{"formula": "ScTe (scandium monotelluride)", "sg": "P63/mmc", "case": "B atom occupying a Te lattice site (site 2 of 2), 1 of 16 replaced", "xc": "PBEsol", "remark": "doubtful", "substitution energy E_sub [eV]": 2.34}
{"formula": "AlGaRh2Ta2", "sg": "Amm2", "xc": "r2SCAN", "lattice parameter along the a axis [angstrom]": 5.290, "b-axis length [angstrom]": 4.449, "c-axis lattice parameter [angstrom]": 7.705, "ρ [g/cm³]": 12.17, "average nearest-neighbor distance [angstrom]": 2.592, "mean Rh–neighbor distance (11 nearest neighbors) [angstrom]": 2.757}